Computed values

formula; symmetry; expt.; theory; remark; total magnetic moment per atom [μB per atom]
Li5AuO4; Fddd; -; r²SCAN; -; 0.0
W4CrSi2B; I4/mcm; -; r²SCAN; -; 0.0
Cs2NiAs2; Cmcm; -; r²SCAN+rVV10; -; 0.0
CoAlO4H2; R-3m; -; r²SCAN+rVV10; -; 0.0
Gd3SnC; Pm-3m; -; r²SCAN; -; 4.4
CsTlBr3; Fm-3m; -; HSEsol; -; 0.0
BeF2 (beryllium fluoride); I-4; -; PBEsol; -; 0.0
ZrNiSi; F-43m; -; r²SCAN; -; 0.0
CeCu2Si2; I4/mmm; -; PBE; -; 0.0
CeCuAl; P-62m; -; PBE; -; 0.2
SrFe3O4; Pm-3n; -; r²SCAN+U; the magnetic order is undecided; 0.0
TbHfN2F; P3m1; -; r²SCAN; 4f moments left out; 0.0
Pb3La2Br12; P-3; -; PBE; -; 0.0
Cs2Mn3Se4; Ibam; -; r²SCAN+rVV10; -; 0.0
Mn3FeIr6; P4/mmm; -; r²SCAN; -; 0.0
V2TeI2; P63/mmc; -; r²SCAN; -; 0.0
α-manganese telluride; P63/mmc; -; HSE06; -; 0.0
MgBe2Nb2S6; Pc; -; r²SCAN; -; 0.0
SrOsO3; Pnma; -; r²SCAN; -; 0.4
NiPdF4; P21/c; -; r²SCAN; -; 0.0
defect chalcopyrite zinc gallium selenide; -; -; r²SCAN+D3; -; 0.0
K2LiScSb2; Ibam; -; PBE; -; 0.0
NaTaS2; P-6m2; -; r²SCAN; -; 0.0
RbAg6Sb3; Cm; -; PBEsol; -; 0.0
Ta3O7F; Cmm2; -; PBEsol; -; 0.0
CrVO(PO4); C2/c; -; r²SCAN+rVV10; -; 0.0
AgTaCl7; P-1; -; r²SCAN; -; 0.0
SmThAs2S2; Pmma; -; PBE; 4f moments left out; 0.0
CrVO3(OH); Pc; -; r²SCAN+U; -; 0.6
EuIr2Ge2; I4/mmm; -; r²SCAN; -; 1.4
BaHgSe2; Cmc21; -; r²SCAN+rVV10; -; 0.0
MnSi; Pm-3m; MnSi (P213): saturation moment per atom = 0.2 μB (magnetization measurement); PBE; -; 0.0